Computed values

| compound | space group | method | remark | spin-spiral rotation angle per unit length [° per nm] | pitch length of the magnetic spiral [Å] | angle away from parallel or antiparallel alignment for the spiral's nearest rotating spins [degrees] |
|---|---|---|---|---|---|---|
| β-chromium phosphate | Cmcm | r²SCAN+U+rVV10 | with a gain too small to trust | 242 | 15 | 63 |